Calculated properties

* ordered Sc0.25Al0.75N (No. 8), (31-3) slab: r2SCAN surface energy γ 1.93 J/m^2
* La4InSb2 (I-42d), (100) surface: r2SCAN+rVV10 surface energy γ 0.94 J/m^2
* BaMg2Sn2 (No. 129), (102) slab: r2SCAN surface energy γ 0.67 J/m^2
* NiMnFeO4 (No. 74), (211) slab: r2SCAN surface energy γ 1.44 J/m^2